{"compound": "MoCo3Si4", "space_group": "R3, No. 146", "method": "GGA-PBEsol", "energy of formation [eV per atom]": -0.5}
{"compound": "BaLaS2F", "space_group": "P4/nmm, No. 129", "method": "HSE", "energy of formation [eV per atom]": -2.8}
{"compound": "Ti4CoAu3", "space_group": "P4/mmm, No. 123", "method": "GGA-PBEsol", "energy of formation [eV per atom]": -0.4}
{"compound": "Cd3SeTe2", "space_group": "I-4m2, No. 119", "method": "GGA-PBEsol", "energy of formation [eV per atom]": -0.4}
{"compound": "BaW2O4", "space_group": "I4_1/amd, No. 141", "method": "SCAN+rVV10", "remark": "doubtful: it includes the strain energy of another functional's geometry", "energy of formation [eV per atom]": -1.6}
{"compound": "PdCu4Ag", "space_group": "F-43m, No. 216", "method": "SevenNet-l3i5 (machine-learned potential)", "energy of formation [eV per atom]": 0.0}
{"compound": "YNi4GaAl2", "space_group": "R-3m, No. 166", "method": "MACE-MPA-0 (machine-learned potential)", "energy of formation [eV per atom]": -0.5}
{"compound": "InCdCrBr6", "space_group": "P312", "method": "SevenNet-l3i5 (machine-learned potential)", "energy of formation [eV per atom]": -0.9}
{"compound": "MgZrIn", "space_group": "P4/nmm, No. 129", "method": "PET-MAD-S 1.6 (machine-learned potential)", "energy of formation [eV per atom]": -0.2}
{"compound": "LaAgIn5", "space_group": "P4/mmm", "method": "GGA-PBEsol", "energy of formation [eV per atom]": -0.3}
{"compound": "ordered Hf0.5Ti0.5WSi2", "space_group": "Pmmm, No. 47", "method": "r²SCAN", "energy of formation [eV per atom]": -0.1}
{"compound": "KAlSnPbO6", "space_group": "R3, No. 146", "method": "mBEEF", "energy of formation [eV per atom]": -1.9}
{"compound": "Ni3SbI3", "space_group": "Pm, No. 6", "method": "GGA-PBEsol", "energy of formation [eV per atom]": -0.1}
{"compound": "PtRu8", "space_group": "I4/mmm, No. 139", "method": "r²SCAN", "energy of formation [eV per atom]": 0.1}
{"compound": "ScSe4", "space_group": "P4/mcc", "method": "r²SCAN", "energy of formation [eV per atom]": -0.8}
{"compound": "NS3F", "space_group": "Pc, No. 7", "method": "rev-vdW-DF2", "energy of formation [eV per atom]": -0.2}